Computed values

DD-PBE0 + transition-state theory with r2SCAN prefactors gives V_O in a-In-Ga-O (In:Ga = 2:1) (180-atom supercell, sample 3) (remark: a learned potential made the glass; not checked against measurements) an activation energy of the defect's diffusivity (charge +2, 100 to 400 °C) of 1.32 eV and a log10 of the diffusivity's Arrhenius prefactor in cm²/s (charge +2, 100 to 400 °C) of 0.1.

DD-PBE0 + transition-state theory with r2SCAN prefactors gives V_O in a-In-Ga-O (In:Ga = 3:1) (180-atom supercell, sample 1) (remark: a learned potential made the glass; not checked against measurements) an activation energy of the defect's diffusivity (charge +2, 100 to 400 °C) of 1.33 eV and a log10 of the diffusivity's Arrhenius prefactor in cm²/s (charge +2, 100 to 400 °C) of -2.1.

HISS + transition-state theory with r2SCAN prefactors predicts that interstitial H in amorphous In-Ga-Zn oxide (In:Ga:Zn = 3:2:1) (174-atom sample no. 2) (remark: a learned potential made the glass; the activation energy is too high, to judge by measurements) has an activation energy of the defect's diffusivity (charge +1, 100 to 400 °C) of 1.05 eV and a log10 of the diffusivity's Arrhenius prefactor in cm²/s (charge +1, 100 to 400 °C) of -1.6.

r2SCAN + transition-state theory gives an O vacancy in amorphous In-Ga-Zn oxide (In:Ga:Zn = 3:1:2) (168-atom sample no. 6) (remark: a learned potential made the glass; not checked against measurements; corrected for the glass's own relaxation; a lower path may be missing) an activation energy of the defect's diffusivity (charge +2, 100 to 400 °C) of 1.37 eV and a log10 of the diffusivity's Arrhenius prefactor in cm²/s (charge +2, 100 to 400 °C) of -0.5.